Task: estimate the r2SCAN+rVV10 result for charge-compensated Gd/Sc co-doped polar orthorhombic Hf₀.₅Zr₀.₅O₂ (Pca2_1) with Gd on 3.12% and Sc on 3.12% of cation sites and vacancies on 1.56% of O sites (stress-free, one SQS (Hf₁₅Zr₁₅GdScO₆₃), homogeneous switching, polar layers become spacers and spacers become polar).
Answer: average anion displacement relative to the cations 0.531 Å and path-averaged Z* per anion -1.96 e

Q: What does DFT-HSE06 give for a Si dangling bond (backed by three Si) with added F near the interface of nitrided SiO2 on Si(001) (1.4 Å deep in Si, measured from interface 1) (remark: one site in one model; the site was built around H, so may be tight; a lower structure may be missing; not checked against measurements)?
A: The energy released on trapping interstitial fluorine from 8.7 Å inside the silicon (positive if bound, Fermi energy at the silicon valence band top) is 2.48 eV, the E_bind w.r.t. interstitial F lying 8.7 Å into the Si (mid-gap Fermi energy in Si, positive for exothermic binding) is 3.04 eV and the energy gained on trapping F from an interstitial site 8.7 Å deep in the Si with EF at the bottom of the Si conduction band is 2.70 eV.

Task: estimate the r2SCAN+rVV10 result for rutile-structured TiO₂ with Ti-site Ge substitution (1 in 8 f.u.) (P-1 phase under (101) epitaxial strain to match IrO₂) (remark: not checked against measurements).
Answer: calculated VBM–CBM gap 2.26 eV

Q: What does r2SCAN-D4//ωB97X-D3(BJ) give for gaseous Y(EtCp)2⁻ (singlet, anion of: bis(ethylcyclopentadienyl)yttrium)?
A: The singlet–triplet electronic energy gap (ET − ES) is 0.03 eV.

Task: estimate the ωB97M-V without VV10//ωB97X-D3(BJ) result for gaseous OsO3F2 (name: difluorotrioxoosmium) (remark: not checked against measurements).
Answer: rotationally averaged electronic polarisability in the static limit 7.61 Å3

Task: estimate the HSE06 on r2SCAN geometries result for an O atom (bonded to 2 In and 2 Zn; 3.98 Å from the defect) at interstitial H (charge -1; as H on metal; nearest metals In at 1.9 Å, In at 1.9 Å, In at 3.1 Å, Zn at 3.1 Å and Zn at 3.2 Å) in amorphous oxide of In and Zn in the atomic ratio 1:2 (remark: such values missed their lab check; a learned potential made the glass; usually not the lowest form at this charge).
Answer: C_Q(¹⁷O) 1.57 MHz

Task: estimate the r2SCAN ΔSCF on r2SCAN+rVV10 geometries result for an F atom (bonded to W; F-W 1.83 Å; one of 2 alike) of intact adsorbed WF6 on bare (010) surface of NiSi (space group Pnma, b < a and b < c) (adsorbed at a surface density of 0.89 × 10¹⁴ per cm²) (remark: its lab check passed, but had no case like this; the thin slab distorts; the surface is metastable, as it has a lower form; partly dissociated, with a bond stretched by over 18%; at best metastable, as a reacted form is lower).
Answer: binding energy Eb of the fluorine 1s level with respect to the Fermi energy after calibration to one experimental line 685.12 eV

Q: What does rev-vdW-DF2 give for an ordered monolayer of the thiol C12H10S (R-SH → RS* + H*, R = biphenyl-4-yl, H* on a surface anion) on bare monoclinic WO₃(001) substrate (remark: not checked against measurements; a small difference, which magnifies errors; at one density or more, protons moved, so the layer isn't quite the equation's product)?
A: The ΔE_rxn per additional molecule for a coverage change from 1.84 to 3.69 nm⁻² (exothermic if negative) is -1.5 eV.

Q: What does CCSD(T)//PBE0-D3(BJ) give for the gas-phase reaction WCl5(OMe) → WCl5 + OMe (remark: not checked against measurements; spin-orbit coupling is treated only roughly)?
A: The bond dissociation enthalpy (BDE) at 298 K is 276.4 kJ mol⁻¹.

Q: What does PBEsol ΔSCF on HSE06 geometries give for an O atom (bonded to 2 Hf at 2.06 to 2.11 Å and 1 Zr at 2.14 Å; 2.7 Å from the defect's centre; 5.7 Å into the orthorhombic Hf0.5Zr0.5O2 from the interface) at an O vacancy (charge +1; spin moment 1 μB; 3.0 Å into the orthorhombic Hf0.5Zr0.5O2 from the interface) in a stack of orthorhombic Hf0.5Zr0.5O2(100) on amorphous SiO2 (remark: atoms' shifts narrowly missed their lab check; one small model of the interface; the alloy is an ordered stand-in)?
A: The initial-state part of the O 1s shift (relative to the mean line inside the orthorhombic Hf0.5Zr0.5O2 without the defect) is 0.21 eV and the final-state binding-energy shift ΔE_final of O 1s w.r.t. the interior average of defect-free o-phase Hf₀.₅Zr₀.₅O₂ is -0.12 eV.

Q: What does scalar-relativistic ωB97M-V give for an isolated pair of neutral Se and La atoms (lowest electronic state found, relative to the separate atoms) (remark: not checked against measurements)?
A: The E_int at R = 0.3 Å is 11101.5 eV, the E_int at R = 0.35 Å is 7542.3 eV, the E_int at R = 0.4 Å is 5170.6 eV, the E_int at R = 0.45 Å is 3650.4 eV, the E_int at R = 0.5 Å is 2670.1 eV and the E_int at R = 0.6 Å is 1532.9 eV.

Q: What does RPBE//rev-vdW-DF2 give for the PF dissociation step (PF* → F* + P*) on PtSi(011) with Si termination in the b < a < c setting (remark: not checked against measurements)?
A: The reaction energy E_rxn, non-interacting separate adsorbates is -1.29 eV.

Q: What does RPBE give for grain boundary diffusion of Cu along the Σ3(112)[1-10] symmetric tilt boundary of fcc Al (remark: the same calculation in r2SCAN missed its lab check; may depend on the cell's width)?
A: The activation energy difference relative to bulk diffusion, along the easiest direction is -0.48 eV and the segregation-corrected activation energy difference, Qgb + E_seg − Q_bulk (easiest direction) is -0.67 eV.

Q: What does LAK on r2SCAN geometries give for an O atom (bonded to 3 In; 2.55 Å from the defect) at an O vacancy (charge +2; the missing O was bonded to 3 In; nearest metals In at 2.3 Å, In at 2.3 Å, In at 2.5 Å, In at 3.1 Å and In at 3.2 Å) in amorphous In-Ga-Zn oxide (In:Ga:Zn = 10:1:1) (remark: such values missed their lab check; a learned potential made the glass)?
A: The C_Q(¹⁷O) is 4.41 MHz.

Task: estimate the r2SCAN + dilute-defect thermodynamics result for Al₅W (P6₃22) (W-rich by 0.2 at.%) (remark: this method missed its lab check on diffusion in compounds).
Answer: total effective activation energy (vacancy formation plus migration) for diffusion perpendicular to the c axis by Al vacancies at 300 °C 1.78 eV, Arrhenius activation energy of D⊥c for the Al antisite-vacancy pair at 300 °C, including defect formation and migration 11.16 eV and effective activation energy of diffusion perpendicular to the c axis at 300 °C, Al interstitial mechanism, formation and migration included 5.28 eV

Q: What does HSE06 + Boltzmann transport with a constant relaxation time give for V₃Co (Pm-3n) (r²SCAN geometry) (remark: the same calculation in r2SCAN missed its lab check on Hall coefficients for a constant mean free path)?
A: The low-field Hall coefficient R0 at T = 295 K is 3.36 ×10⁻¹⁰ m³/C.

Q: What does LAK give for La on Hf's site in a stack of amorphous HfO2 and amorphous SiO2 between TiN(001) electrodes with 1.7 more O per nm² (11.2 Å from the electrode's outer plane at interface 2 (with the amorphous SiO2) and 0.3 Å from the boundary between the oxides, in the amorphous HfO2, at a site bonded to 6 O, 8.6×10¹³ per cm²) (remark: one site in one model; the charge is unsure)?
A: The charge state at the electrode Fermi level is -1 e.

Q: What does B2GP-PLYP-D3(BJ)//ωB97X-D3(BJ) give for the gas-phase electron-impact dissociative ionization Mo(CO)₄(OH₂) + e⁻ → H₂O⁺ + Mo(CO)₄ + 2e⁻ (remark: not checked against measurements)?
A: The Eth (thermochemical, 0 K) is 13.46 eV.

Q: What does transition-state theory on CCSD(T)//PBE0-D3(BJ) give for the gas-phase reaction VMe4 + H2O → VMe3(OH) + CH4 (remark: not checked against measurements; the barrier from the reactants' complex may be much higher)?
A: The common logarithm of the pseudo-unimolecular rate constant in s⁻¹ at 200 °C with the co-reactant at 100 Pa is -0.7, the common logarithm of the pseudo-unimolecular rate constant in s⁻¹ at 300 °C with the co-reactant at 100 Pa is -0.2 and the common logarithm of the pseudo-unimolecular rate constant in s⁻¹ at 400 °C with the co-reactant at 100 Pa is 0.1.

Q: What does PBEsol (partly with r2SCAN force constants) + T-matrix and Boltzmann transport give for Al on C's site in 4H-SiC (P63mc) (4H polytype, hexagonal (h) C site, charge -1, no free-carrier scattering, 1e20 defects/cm³, averaged over directions) (remark: the same calculation in r2SCAN missed its lab check on dopants that give free carriers; the defect's scattering is probably a little low; from a small supercell, whose images affect the defect strongly)?
A: The 200 K lattice thermal conductivity is 317 W m⁻¹ K⁻¹, the 400 K lattice thermal conductivity is 133 W m⁻¹ K⁻¹ and the 600 K lattice thermal conductivity is 89.7 W m⁻¹ K⁻¹.

Task: estimate the HSE06 on r2SCAN geometries result for an O atom (bonded to 1 In and 3 Zn; 3.20 Å from the defect) at interstitial H (charge -1; as H on metal; nearest metals Zn at 1.6 Å, Zn at 1.8 Å, In at 2.2 Å, Zn at 2.6 Å and Zn at 3.4 Å) in amorphous oxide of In and Zn in the atomic ratio 1:3 (remark: such values missed their lab check; a learned potential made the glass; usually not the lowest form at this charge; includes a lasting rearrangement of the glass; the sign means little, as η is near 1).
Answer: C_Q(¹⁷O) -2.07 MHz

Q: What does DFT-PBEsol give for rutile-phase TiO₂ containing 2 Y in place of Ti and 1 vacant O site per 8 formula units (single-domain (101) thin film coherent with MoO₂, at 0 K and constant strain, energetically preferred among sampled configurations, P1 structure, axes of the rutile parent cell) (remark: the same calculation in r2SCAN+rVV10 missed its lab check; undoped rutile TiO2 comes out much too soft)?
A: The out-of-plane dielectric constant between fields of ±1 MV/cm is 41.0, the out-of-plane induced polarization at 1 MV/cm (stiffer sense) is 3.53 μC/cm² and the energy-storage density W at 1 MV/cm normal to the film in the stiffer sense is 1.76 J/cm³.

Q: What does scalar-relativistic CCSD(T) give for an isolated pair of neutral Ge and Zr atoms (lowest electronic state found, relative to the separate atoms) (remark: not checked against measurements)?
A: The E_int at R = 1.6 Å is 10.60 eV, the E_int at R = 1.8 Å is 2.745 eV, the E_int at R = 2 Å is -0.707 eV and the E_int at R = 2.2 Å is -2.109 eV.

Task: estimate the r2SCAN ΔSCF on r2SCAN+rVV10 geometries result for a Cl atom (in Al2Cl5; bonded to Al, and to Cu of the surface; one of 2 alike) of reacted Al2Cl6 (split into Al2Cl5 (on Cu) and Cl (on Cu)) on bare Cu(111) (coverage 1.14 per nm²) (remark: not checked against measurements; other products may be lower).
Answer: Cl 2p3/2 binding energy plus the adsorbate-free surface's work function minus the 2p3/2 binding energy of Cl bonded to Al in gaseous Al₂Cl₆ -2.78 eV, initial-state contribution to the Cl 2p3/2 core-level shift relative to Cl bonded to Al in gas-phase Al₂Cl₆, with the work function of the adsorbate-free surface added -0.10 eV and screening term in ΔEB(Cl 2p3/2) relative to Al-bound Cl in Al₂Cl₆(g), with the adsorbate-free work function φ added to the Fermi-referenced EB -2.68 eV

Q: What does DFT-PBEsol give for antipolar orthorhombic Pbca HfO₂ (in-plane lattice fixed to the polar phase's (011) plane at +2% biaxial strain, most stable orientation of this phase) (remark: not checked against measurements)?
A: The relative energy (polar Pca2_1 film = 0) is -5.4 meV per formula unit.

Task: estimate the collision-limit rate theory on ωB97M-V//ωB97X-D3(BJ) result for gas-phase ligand exchange between TaI₅ and Al(CH₃)₂Cl to form TaClI₄ and Al(CH₃)₂I (remark: not checked against measurements; no saddle was found, and the real rate may be far lower).
Answer: upper bound on log10 k_HPL at 100 °C (k in cm³/molecule/s) -9.6, upper bound on log10 k_HPL at 200 °C (k in cm³/molecule/s) -9.6, upper bound on log10 k_HPL at 300 °C (k in cm³/molecule/s) -9.6 and upper bound on log10 k_HPL at 400 °C (k in cm³/molecule/s) -9.5

Q: What does rev-vdW-DF2 give for the reaction SiH2SiH2* → 2 SiH2* on Ni-terminated δ-Ni2Si(100) (axes b < a < c) (remark: not checked against measurements)?
A: The reaction energy E_rxn, non-interacting separate adsorbates is 0.06 eV.

Q: What does r2SCAN+rVV10//rev-vdW-DF2 give for atomic Cl adsorbed on Al/Sc-terminated Al3Sc(111) precovered with 13.8 Al per nm² (1.16 nm² cell) (remark: the same calculation in rev-vdW-DF2 missed its lab check on clean surfaces)?
A: The adsorption energy (negative values indicate binding) is -3.68 eV and the coverage-induced change in adsorption energy from the clean surface (positive if weaker) is 0.39 eV.

Q: What does DFT-PBEsol give for H migration by the interstitial mechanism in rhombohedral LaAlO3 (R-3c) (path: the lowest for long-range travel, charge +1) (remark: rough, as the host's stress is far from linear; a rival form or path lies close; an unconfirmed saddle; not checked against measurements)?
A: The lowest principal value of the elastic dipole difference, saddle point minus orientation-averaged ground state (positive = expansive) is -5.4 eV, the middle principal value of the elastic dipole difference between the transition state and the orientational average of the ground state, positive for expansion is 1.6 eV and the largest principal value of the saddle-point elastic dipole tensor relative to the orientationally averaged ground-state dipole tensor (positive for lattice expansion) is 6.4 eV.

Task: estimate the r2SCAN-D4//PBE0-D3(BJ) result for the gas-phase reaction F2 → 2 F (remark: not checked against measurements).
Answer: molar reaction enthalpy at 298 K 155.1 kJ mol⁻¹

Q: What does one-shot HSE06 on r2SCAN+rVV10 orbitals and geometries give for a free-standing brookite TiO₂(001) slab with 6 cation layers (Miller indices referred to a 9.2 × 5.4 × 5.1 Å cell, 2 HF adsorbed per 50 Å² surface cell on each side) (remark: not checked against measurements; sensitive to the arrangement of H; the k-mesh can miss a band edge)?
A: The ionisation potential averaged over the two faces is 8.67 eV.

Q: What does TASK on r2SCAN geometries give for SiGe (F-43m) with In on 0.926% of the Ge sites (2.2×10²⁰ cm⁻³) (ordered alloy, periodic array of neutral dopants, at the undoped r2SCAN lattice, no spin-orbit coupling) (remark: not checked against measurements)?
A: The εv − εF is 0.141 eV and the EC − EF is 1.194 eV.